Simulation summary

orthorhombic Si<sub>2</sub>CN<sub>4</sub> (Aea2, no. 41), Au-for-C substitution by HSE06 hybrid DFT → nearest-neighbor Au-N distance (charge state -3) 2.03 Å, off-centre displacement of the Au atom at charge -3 0.77 Å
wurtzite GaN (P63mc), Al on Ga's site next to Fe on Ga's site, charge 0, spin 5/2, about C1 symmetry by r2SCAN on HSE06 geometries → sum of Al atomic spin populations 0.01 electrons, sum of Fe atomic spin populations 4.00 electrons, sum of Ga atomic spin populations 0.12 electrons, sum of N atomic spin populations 0.87 electrons
three-step thermal RhAl ALD on the Al/Rh-terminated (110) face of RhAl with [RhCl(PF3)2]2, AlI3 and H2 pulsed in that order, doses: 10 Pa for 2 s then 100 Pa for 10 s then 100 Pa for 10 s, with 5 s purges by a mean-field microkinetic model on optB88-vdW//rev-vdW-DF2 (worse than guessing on published processes) (remark: this model missed its lab check; growth from the precursor alone may be false; self-limited growth; not yet steady) → net Al loading per cycle at T = 200 °C 4.7 atoms/nm², net Rh loading per cycle at T = 200 °C 4.7 atoms/nm²
ZrHfO<sub>4</sub> (Pc, no. 7), Ti-for-Hf substitution neighboring a C-for-O substitution, polar orthorhombic phase, Hf and Zr in alternate (001) planes, charge -1, spin 1/2, on the O site with 2 Hf and 1 Zr at a mean 2.11 Å, about C1 symmetry, nucleus: Hf with 6 O at 2.04 to 2.27 Å and 1 C at 2.25 Å, 2.25 Å from the atom with the most spin by PBEsol on HSE06 geometries (remark: hardly checked against measurements for such a metal; this charge is never the stable one; the isotropic part lacks core polarization) → A<sub>iso</sub>(¹⁷⁷Hf) -4.35 MHz, dipolar ¹⁷⁷Hf hyperfine coupling constant T (A∥ = a<sub>iso</sub> + 2T) 0.78 MHz